Q: What does DFT (r2SCAN) give for a neutral Al vacancy (13-fold site) in RhZn2Al6 in P31m (27-atom cell)?
A: The DOS near E<sub>F</sub> (about ±0.4 eV) is 0.334 states/eV per atom.

Task: estimate the HSE12 result for Ti<sub>2</sub>NiPd in Cmmm, #65.
Answer: DOS near E<sub>F</sub> (about ±0.4 eV) 0.768 states/eV per atom

Task: estimate the DFT (r2SCAN) result for the point defect Sn<sub>Pb</sub> in Cs<sub>2</sub>PbCrCl<sub>6</sub> in I4/m, #87 (1/4 substitution).
Answer: DOS near E<sub>F</sub> (about ±0.4 eV) 0.202 states/eV per atom, spin polarisation in the vicinity of the Fermi level 100 %, cell spin magnetic moment 16 Bohr magnetons and largest local spin magnetic moment μ<sub>spin</sub> 3.692 Bohr magnetons

Task: estimate the DFT (PBEsol) result for P substituting for O (2-fold site) in KLiSO4 in P63 (1 in 24).
Answer: cell spin magnetic moment 1 Bohr magnetons and largest local spin magnetic moment μ<sub>spin</sub> 0.346 Bohr magnetons

Q: What does DFT (r2SCAN) give for InGa<sub>4</sub>AlSb<sub>6</sub> in Pm, #6?
A: The a-axis length is 7.607 Å, the unit-cell edge length b is 4.393 Å and the c is 10.76 Å.

Task: estimate the PET-MAD-S 1.6 (machine-learned potential) result for Ti<sub>2</sub>IrRh in Cmcm, #63.
Answer: Voigt–Reuss–Hill shear modulus 68.90 GPa, VRH-averaged elastic modulus E 181.8 GPa, Hill-averaged Poisson ratio 0.319, longitudinal wave speed c<sub>L</sub> in a polycrystal 4.953 km s⁻¹, isotropic aggregate V<sub>S</sub> 2.554 km s⁻¹ and Debye temperature derived from elastic moduli 342.5 K

Q: What does rev-vdW-DF2 give for AuPS<sub>2</sub> in Pm, #6?
A: The hole effective mass (harmonic mean over directions) is 0.844 m0, the Voigt–Reuss–Hill shear modulus is 15.23 GPa, the VRH-averaged elastic modulus E is 38.97 GPa and the Hill-averaged Poisson ratio is 0.279.

Task: estimate the DFT (PBEsol) result for the neutral point defect V<sub>N</sub> (next to 3 Al) in YGaAl<sub>2</sub>N<sub>4</sub> in Pm, #6 (32-site supercell, all Δμ = 0 relative to the elemental phases).
Answer: E<sub>form</sub> 4.52 eV

Task: estimate the hybrid DFT (HSE06) result for the neutral point defect V<sub>Sn</sub> in Ca<sub>2</sub>Pd<sub>4</sub>InSn in P-3m1, #164 (32-site supercell, all Δμ = 0 relative to the elemental phases) (remark: doubtful: it includes the strain energy of another functional's geometry).
Answer: E<sub>form</sub> 2.62 eV

Q: What does DFT (r2SCAN) give for Pb substituting for Sn (next to 3 Ge and 1 Sn) in Sn2Ge3 in Cm (1 in 12)?
A: The DOS near E<sub>F</sub> (about ±0.4 eV) is 0.072 states/eV per atom.

Q: What does DFT (LDA) give for the point defect Ru<sub>In</sub> in zincblende InSb in F-43m, #216 (1/16 substitution) (remark: doubtful: the moment doesn't fit the electron count, so bands are partly filled on this k-mesh)?
A: The computed occupied-unoccupied gap is 0.000 eV.

Q: What does hybrid DFT (HSE06) give for the point defect Co<sub>Ru</sub> in YRuP in P-62m, #189 (1/9 substitution)?
A: The substitution energy E<sub>sub</sub> is 1.28 eV.